TaWN [P4/nmm, #129] by DFT (r2SCAN) -> N(E_F) with SOC 0.22 per eV per atom, cohesive energy with SOC 7.45 eV/atom
MgAg5Sb [P4/mmm, #123] by DFT (r2SCAN) -> N(E_F) with SOC 0.38 per eV per atom
IrCl4F6 [P21/c, #14] by r2SCAN+rVV10 -> N(E_F) with SOC 0.53 per eV per atom, cohesive energy with SOC 2.70 eV/atom
RuIrP [F-43m, #216] by DFT (r2SCAN) -> N(E_F) with SOC 0.82 per eV per atom, cohesive energy with SOC 5.72 eV/atom
HfRh2Cu [Fm-3m] by DFT (r2SCAN) -> N(E_F) with SOC 0.72 per eV per atom, cohesive energy with SOC 5.74 eV/atom
Pt2Te [C2/m] by DFT (r2SCAN) -> N(E_F) with SOC 0.46 per eV per atom
Y3IrSi3 [C2/m] by DFT (r2SCAN) -> N(E_F) with SOC 0.49 per eV per atom, cohesive energy with SOC 5.66 eV/atom
PdPtGe [P-62m, #189] by DFT (r2SCAN) -> N(E_F) with SOC 0.19 per eV per atom